Formula & Symmetry & Functional & Remark & Result \\
\hline
Ca2MgIn6 & P6/mmm & r2SCAN & - & indium 5s occupation number per atom 1.2; barycentre of the filled part of the In 5s band referenced to the Fermi energy -5.74 eV; indium 5p occupation number per atom 2.4; barycentre of the filled part of the In 5p band referenced to the Fermi energy -2.90 eV \\
Bi₂InBa & #129 & r2SCAN+rVV10 & - & enthalpy of formation -0.57 eV atom⁻¹ \\
Rh4In3Al & P4/mmm & r2SCAN & - & principal EFG component Vzz at the Al site -0.08 ×10²¹ V/m²; (Vxx − Vyy)/Vzz at the Al site 0.00; absolute value of eQV_zz/h at the aluminum nucleus 0.284 MHz; max. NQR freq. (Al) 0.085 MHz \\
Ba3NpO6 & C2/m & r2SCAN+U & - & shortest Np–O distance 2.07 Å; shortest Ba–O distance 2.60 Å \\
C6H13NO4 & P2/c & HSE06 & - & computed smallest valence-to-conduction band separation at the same k-point 5.49 eV; computed band gap with SOC 5.46 eV \\
RuY₂Ge₂ & #12 & r2SCAN & - & elastic tensor component C46 -1.5 GPa \\
Al₃Pd₂NiHf₃ & #189 & r2SCAN & - & absolute value of eQV_zz/h at the nickel nucleus 8.99 MHz; max. NQR freq. (Ni) 4.49 MHz; principal EFG component Vzz at the Pd site 11.8 ×10²¹ V/m²; (Vxx − Vyy)/Vzz at the Pd site 0.00; absolute value of eQV_zz/h at the palladium nucleus 189 MHz; max. NQR freq. (Pd) 56.7 MHz \\
LaMg4Pd2 & P42/mnm & r2SCAN & - & lanthanum 5d occupation number per atom 2.4; barycentre of the filled part of the La 5d band referenced to the Fermi energy -2.03 eV; lanthanum 4f occupation number per atom 0.2; barycentre of the filled part of the La 4f band referenced to the Fermi energy -1.75 eV; palladium 4d occupation number per atom 9.6; barycentre of the filled part of the Pd 4d band referenced to the Fermi energy -3.22 eV \\
GaAuMgCa & #38 & r2SCAN & - & ε2 at 0.5 eV excluding the intraband (Drude) term 67; ε2 at 0.75 eV excluding the intraband (Drude) term 51; ε2 at 1 eV excluding the intraband (Drude) term 35; ε2 at 1.25 eV excluding the intraband (Drude) term 23; ε2 at 1.5 eV excluding the intraband (Drude) term 17; ε2 at 2 eV excluding the intraband (Drude) term 17 \\
PbP₂F₁₂ & #115 & r2SCAN+rVV10 shifted to the HSE06 gap & - & RI (long-wavelength limit) 1.45; ε∞ 2.10; optical constant n at 589 nm 1.46; long-wavelength birefringence 0.001; optical anisotropy Δn (589 nm) 0.001; Abbe number (νd) 74 \\
Mo5Mn & Cmmm & r2SCAN & - & D(EF) 0.60 per eV per atom \\
Fe₃Ta₇B₈ & #191 & r2SCAN & - & average interband ε₂ between 800 and 2500 nm 41 \\
UCa₂Rb₃O₆ & #12 & r2SCAN+U & - & enthalpy of formation -2.80 eV atom⁻¹ \\
EuI₂ & #62 & r2SCAN+rVV10 & - & elastic tensor component C11 36.5 GPa; elastic tensor component C12 14.0 GPa; elastic tensor component C13 13.2 GPa; elastic tensor component C22 25.9 GPa; elastic tensor component C23 12.8 GPa; elastic tensor component C33 45.5 GPa \\
SnInSmBr₆ & #149 & HSE06 & 4f levels left out & computed band gap 3.42 eV \\
AlHg₂KSe₄ & #23 & r2SCAN+rVV10 & - & absolute value of eQV_zz/h at the aluminum nucleus 1.00 MHz; max. NQR freq. (Al) 0.268 MHz; principal EFG component Vzz at the Se site 29.5 ×10²¹ V/m²; (Vxx − Vyy)/Vzz at the Se site 0.85 \\
BaZn2Ge2 & I4/mmm & r2SCAN & - & volume-normalized absorption cross section of a small nanosphere in water (400–700 nm) 11 μm²/μm³; volume-normalized absorption cross section of a small nanosphere in water (700–1350 nm) 4.3 μm²/μm³ \\
VSb₂ & #140 & r2SCAN & - & Re(ε) at 633 nm 16; imaginary part of the dielectric function at 633 nm 26 \\
AgSn3Se4 & Cmmm & r2SCAN+rVV10 & - & silver 4d occupation number per atom 9.8; barycentre of the filled part of the Ag 4d band referenced to the Fermi energy -3.94 eV; tin 5s occupation number per atom 1.8; barycentre of the filled part of the Sn 5s band referenced to the Fermi energy -6.20 eV; tin 5p occupation number per atom 1.8; selenium 4p occupation number per atom 4.5 \\
Ni3PtSe8 & R-3m & r2SCAN+rVV10 & - & ρλ figure of merit along the worst transport axis 33.9 ×10⁻¹⁶ Ω m² \\
Pt₆Pd₅Ta & #71 & r2SCAN & - & L* 85; colour parameter a* 1; CIELAB b* 2; C*ab 2 \\
CaCu5-type LaNi5 & P6/mmm & r2SCAN & - & D(EF) 0.70 per eV per atom \\
MgY₈ & #69 & r2SCAN & - & Fermi-level DOS projected onto Y 4d orbitals (per eV per Y atom) 0.83 \\
ZrCs₂I₄Br₂ & #12 & r2SCAN+rVV10 & - & shortest Zr–Br distance 2.60 Å; shortest Zr–I distance 2.88 Å; shortest Cs–Br distance 3.77 Å \\